Computed values

| Compound | Symmetry | Case | Method | Remark | Result |
|---|---|---|---|---|---|
| AgGaSi3H2Br2Cl | P-1 | - | a search for surface states (r2SCAN) | - | computed extent of unoccupied surface states into the band gap 0.00 eV; computed energy by which filled surface states extend into the bandgap 0.00 eV; computed energy range of the band gap covered by surface states 0.00 eV |
| Ba3Y2O5F2 | I4/mmm | - | DFT-r2SCAN | - | atomic volume 18.1 Å3/atom |
| cesium manganese nitride CsMnN2 | Cmce | - | DFT-r2SCAN | - | magnetization M 0.00 μ_B/atom |
| In4AsP3 | I-42m | - | r2SCAN+rVV10 | - | magnetization M 0.00 μ_B/atom |
| Cu24As7PoS31Cl | Cm | - | r2SCANh | - | ΔE_f -0.31 eV per atom |
| CuAl2SbTe2(001) surface | I-4m2 | - | r2SCAN+rVV10 | may be polar | surface energy γ 1.11 J m-2 |
| Ca-La-Pd compound CaLaPd2 | Pmc21 | H(i) defect | DFT-r2SCAN | - | binding energy (BE) of one additional H atom 0.38 eV; ΔV_rel(H_i) 1.9 Å^3; ΔM_tot of the cell on adding one H atom 0.00 μB |
| bismuth technetium oxide BiTcO5 | P-1 | - | r2SCAN+rVV10 | - | bulk modulus 18 GPa |